Computed values

Mn4CuAgGa2 (Pm) / vdW-DF2 / density of states within about 0.2 eV of the Fermi level 0.612 states/eV per atom
Au5 Li1 (P-62m) / DFT-r2SCAN / density of states within about 0.2 eV of the Fermi level 0.263 states/eV per atom
Mg1 Se2 Te3 Zn4 (R3m), uniaxially strained by +2% along [11-20] / DFT-r2SCAN / calculated band gap 1.06 eV
Hf1 Mn2 Ta1 (I4_1/amd) / DFT-PBEsol / magnetic moment 0.10 μB per atom
Bi1 Hf2 N1 (R3m) / DFT-r2SCAN / density 13.78 g/cm³ / mean distance to the nearest neighbour 2.460 Å / lattice constant a 3.470 Å / lattice constant c 20.11 Å / mean distance from the Bi site to its 12 nearest neighbours 3.234 Å
C8H6I4 (P-1), at a pressure of 1.5 GPa / DD-r2SCANH / calculated band gap 3.80 eV
Ag1 La5 S8 (I-4), (100)-plane biaxial strain: -0.8% / DFT-r2SCAN (remark: doubtful) / hole mass (harmonic mean over directions) 1.129 m_e
As1 F1 S1 (P2_1) / HSE06+D3(BJ) / formation energy -1.03 eV per atom
Ga4 Hf1 Nb2 (Immm) / DFT-r2SCAN / calculated band gap 0.00 eV
θ-Al2Cu (I4/mcm), -2.25% uniaxial strain along [100] / OFR2 / density of states within about 0.2 eV of the Fermi level 0.336 states/eV per atom
Heusler MnCo2Sb (Fm-3m) / OFR2 / magnetic moment 1.50 μB per atom
Co1 Cu4 Pd1 (Pmmm) / EAM (force field) (remark: without LO-TO splitting) / highest zone-center phonon 274 cm⁻¹
CH7N7O4 (Pc) / r2SCAN0 / calculated band gap 4.69 eV
CdMgZn3O5 (P1), +2.4% uniaxial strain along [010] / DFT-HSE06 / calculated smallest direct gap 2.419 eV / energy relative to the unstrained cell 2.538 meV/atom / uniaxial stress, positive in tension 2.785 GPa
C2N2O6Se2 (C2/c), on the lattice of C2N2O6S2 / rVV10 / calculated band gap 2.24 eV
GeSi3C3Sn (P3m1), -2% uniaxial strain along [0001] / rMS-RPBEl / density of states within about 0.4 eV of the Fermi level 0.112 states/eV per atom / uniaxial stress, positive in tension -6.340 GPa
In3 Rh1 (Cmcm), at a pressure of 4 GPa / DFT-r2SCAN / volume 19.9 Å³ per atom
Fe6Si (R-3m) / OFR2 (remark: doubtful: it includes the strain energy of another functional's geometry) / formation energy -0.17 eV per atom
Bi1 S2 (C2/m) / rev-vdW-DF2 / formation energy -0.42 eV per atom
Nb4 Ta3 W2 (P-3m1) / PET-OMat-S (machine-learned potential) / volume 17.7 Å³ per atom
ordered PbSe0.5S0.5 (P4/mmm), [001], [110] shear strain component = +1.5% / DFT-r2SCAN / energy relative to the unstrained cell 0.375 meV/atom / shear stress 0.286 GPa
Ni1 Pt5 Rh4 (P3m1) / DFT-r2SCAN / volume 14.6 Å³ per atom
LaHfSbO6 (P312) / MS1 / formation energy -2.88 eV per atom
Ba3 Cr2 O8 (R-3m), +2.25% (10-10) biaxial strain, out-of-plane dimension fixed / DFT (LDA) / magnetic moment 0.15 μB per atom
Cd3Mg3S4Se2 (C2/m) / N12-SX / calculated smallest direct gap 1.965 eV
Co4 Ti5 W1 (P4/mmm) / SevenNet-0 (machine-learned potential) (remark: without LO-TO splitting) / highest zone-center phonon 244 cm⁻¹
Cd3Zn2Se5 (Imm2) / DFT-PBEsol / lattice constant a 4.158 Å / lattice constant b 21.00 Å / lattice constant c 5.893 Å / density 5.569 g/cm³ / mean distance to the nearest neighbour 2.514 Å
C4H12Cl2PtS2 (P2_1/c), at a pressure of 0.5 GPa / ωB97X / calculated band gap 9.16 eV
C5H8Te3 (C2/c), at a pressure of 2 GPa / r2SCAN+rVV10 / electron effective mass 0.62 electron masses
Ag1 Co1 Cu3 (R3m), -3% (0001) biaxial strain, out-of-plane dimension fixed / vdW-DF-C09 / calculated band gap 0.00 eV
Mg3 O7 Sn1 Zn3 (R3m) / SevenNet-0 (machine-learned potential) (remark: without LO-TO splitting) / highest zone-center phonon 576 cm⁻¹
Co2Ag2GaSb (P-6m2) / DFT-PBEsol / calculated band gap 0.00 eV